First-principles data

According to r²SCAN+rVV10, cubic perovskite BaSiO3 (space group Pm-3m) has a magnetic moment per atom of 0.00 μ_B/atom. At the r2SCAN level, cubic Fe₃Co₄Ge (space group Im3̄m) shows a volume of 11.6 Å^3/atom. At the PBE0 level, monoclinic Lu₈Y₇FeO₁₆(O₂)₈ (space group Cm) shows a D_calc of 7.28 g/cm^3 and a decomposition energy ΔEd (compound minus competing phases) of 64 meV atom⁻¹. According to r2SCAN, a Va_Zn× center in wurtzite-derived zinc silicon nitride (Zn-rich chemical potentials) has an energy of formation of 5.21 eV. According to r²SCAN+rVV10, KV3O8 (space group P21/m) has a magnetic moment per atom of 0.00 μ_B/atom. At the r2SCAN level, a (110)-oriented tetragonal Sc₃Ir₄Zn surface (space group P4/mmm) shows a surface formation energy of 2.06 J/m^2. According to r2SCAN, hexagonal Ca₂Mg₂NiAs₃ (space group P6₃/mmc) (remark: the magnetic order is undecided) has a site magnetic moment (max.) of 0.38 μ_B, a saturation magnetic polarisation Js of 0.03 T, an absolute DOS spin polarization at EF of 69 % and an energy of the lowest non-ferromagnetic order relative to the ferromagnetic state of 0.0 meV per magnetic atom. At the r2SCAN level, half-Heusler ScAuSn shows a minimum site-exchange energy of two unlike atoms of 2.98 eV. According to r²SCAN+rVV10, inverse trirutile Cr₂WO₆ (space group P4₂/mnm) has a D_calc of 6.90 g/cm^3, a decomposition energy ΔEd (compound minus competing phases) of -24 meV atom⁻¹ and an E_coh of 6.11 eV per atom. As measured, it has a density of 6680 kg/m³. According to r2SCAN, orthorhombic Ti₄CN₂ (space group Cmcm) has a D_calc of 5.19 g/cm^3, a decomposition energy ΔEd (compound minus competing phases) of 94 meV atom⁻¹, an E_coh of 6.56 eV per atom and an electronic density of states at the Fermi level N(EF) of 0.27 per eV per atom. At the PBEsol level, a (310)-oriented cubic NaRh₄As₁₂ surface (space group Im3̄) shows a surface formation energy of 1.11 J/m^2. According to r2SCAN, monoclinic Ti₆VGa₅ (space group P2/m) has a D_calc of 6.08 g/cm^3, a decomposition energy ΔEd (compound minus competing phases) of 48 meV atom⁻¹, an E_coh of 4.37 eV per atom and an electronic density of states at the Fermi level N(EF) of 0.52 per eV per atom.